At the RPBE level, Si4GeC3 (P-43m) (remark: doubtful: it includes the strain energy of another functional's geometry) shows a mixing energy relative to SiC and SiGe in the F4̄3m structure of 405.2 meV atom⁻¹.